Calculated properties

formula  space group  system  theory  remark  Seebeck coefficient at 300 K and a carrier concentration of 1e+18 cm⁻³ [μV K⁻¹]  Seebeck coefficient at 300 K and a carrier concentration of 1e+19 cm⁻³ [μV K⁻¹]  Seebeck coefficient at 300 K and a carrier concentration of 1e+20 cm⁻³ [μV K⁻¹]  Seebeck coefficient at 300 K and a carrier concentration of 1e+21 cm⁻³ [μV K⁻¹]
BaLaAuTeSe₂  Cmcm  electrons as charge carriers  HSE06 with spin–orbit coupling  -  -519  -322  -137  -30
ordered Hg₀.₅Cd₀.₅Te  P4̄m2  holes  r2SCAN with spin–orbit coupling  The undoped crystal's own electrons and holes change the coefficient by 10 μV/K or more up to 10¹⁸ per cm³ at 300 K, up to 10¹⁹ at 600 K and up to 10¹⁹ at 900 K, and the second set's often at heavier doping and lower temperature too. Those values, of which some even have their sign reversed, hang on the gap, and on giving electrons and holes the same relaxation time. r2SCAN usually makes a gap too narrow. HSE06 gives these bands a gap of 0.45 eV  170  249  95  29
BiNbO₄  P1̄  holes  HSE06 with spin–orbit coupling  -  599  401  204  38
Ag₂GeTe₃  Cmc2₁  holes  r2SCAN with spin–orbit coupling  The undoped crystal's own electrons and holes change the coefficient by 10 μV/K or more up to 10¹⁸ per cm³ at 300 K, up to 10¹⁹ at 600 K and up to 10²⁰ at 900 K, and the second set's often at heavier doping and lower temperature too. Those values, of which some even have their sign reversed, hang on the gap, and on giving electrons and holes the same relaxation time. r2SCAN usually makes a gap too narrow. HSE06 gives these bands a gap of 0.44 eV  277  204  97  39
Ba₂ZnHfS₅  Cmc2₁  electrons as charge carriers  r2SCAN with spin–orbit coupling  -  -471  -278  -113  -19
Y₃Ga₅TiO₁₄  P321  electrons as charge carriers  HSE06 with spin–orbit coupling  -  -657  -460  -266  -79
cinnabar-type HgSe  P3₂21  holes  HSE06 with spin–orbit coupling  -  621  423  226  61
Ca2RuH6  Fm-3m  holes  r2SCAN with spin–orbit coupling  The holes are so heavy that they may hop rather than move in bands, which the calculation assumes  847  649  450  250
Ag₄CdGe₂S₇  Cc  holes  HSE06 with spin–orbit coupling  -  598  400  209  59
RhAs₂  P2₁/c  holes  r2SCAN with spin–orbit coupling  The undoped crystal's own electrons and holes change the coefficient by 10 μV/K or more up to 10¹⁹ per cm³ at 600 K and up to 10²⁰ at 900 K, and the second set's often at heavier doping and lower temperature too. Those values hang on the gap, and on giving electrons and holes the same relaxation time. r2SCAN usually makes a gap too narrow. HSE06 gives these bands a gap of 0.68 eV  492  304  162  52
CaLa2S2F4  I4/mmm  holes  HSE06 with spin–orbit coupling  -  509  312  136  40
CsAlMo₂O₈  P3̄m1  holes  r2SCAN with spin–orbit coupling  -  659  461  264  104
TeSO4  Ima2  holes  HSE06 with spin–orbit coupling  -  722  524  327  135
ZnGeN₂  P2₁/c  holes  HSE06 with spin–orbit coupling  -  614  416  223  78
half-Heusler HoNiBi  -  electrons as charge carriers  HSE  -  -544  -374  -182  -44
SrTeS₂  C2/c  electrons as charge carriers  r2SCAN with spin–orbit coupling  The undoped crystal's own electrons and holes change the coefficient by 10 μV/K or more up to 10¹⁸ per cm³ at 900 K, and the second set's often at heavier doping and lower temperature too. Those values hang on the gap, and on giving electrons and holes the same relaxation time. r2SCAN usually makes a gap too narrow. HSE06 gives these bands a gap of 1.45 eV  -446  -252  -100  -50